At the hybrid DFT (HSE06) level, Ag2PS3 (space group C2/m) shows a calculated band gap of 2.56 eV.

According to DFT (r2SCAN), LaB3O6 (space group C2) has a calculated band gap of 5.26 eV.

At the r²SCANh level, Sr3SnTeS7 (space group R3c) shows a calculated band gap of 3.30 eV.

At the DFT (PBE) level, TlSr2I5 (space group Cc) shows a calculated band gap of 3.68 eV.

According to DFT (r2SCAN), Pd2Th3O8 (space group I4/mmm) has a calculated band gap of 1.27 eV.

According to hybrid DFT (HSE06), SrHgCl4 (space group I41/a) has a calculated band gap of 4.16 eV.

At the r²SCAN+rVV10 level, Rb7Pt6Sb4 (space group R-3m) shows a calculated band gap of 0.00 eV.

At the r²SCAN+rVV10 level, Mg2ZrBr6 (space group P3m1) shows a calculated band gap of 1.27 eV.